Calculated properties

[r²SCAN] diffusion of tin atoms along the Σ9 coincidence-site-lattice symmetric tilt boundary (221)[1-10] in fcc rhodium (remark: this method missed its lab check): Em of the Sn–vacancy complex on Rh sites, ∥ [1-10] = 1.54 eV, Em of the Sn–vacancy complex on Rh sites, ∥ [11-4] = 1.84 eV, barrier to tin migration by an interstitial or interstitialcy mechanism along [1-10] = 0.95 eV, barrier to tin migration by an interstitial or interstitialcy mechanism along [11-4] = 1.48 eV
[PBEsol] Sn diffusion along the coincidence-site-lattice interface between Rh(111) and O-terminated α-quartz SiO2(0001), domain-matched at 13:4 surface unit cells, 13.9° twist, SiO2 carrying strains of -1.5% and -1.5% (remark: the same calculation in r2SCAN missed its lab check; an idealized interface): Em of the Sn–vacancy complex on Rh sites, ∥ [-101] = 2.41 eV, Em of the Sn–vacancy complex on Rh sites, ∥ [1-21] = 2.41 eV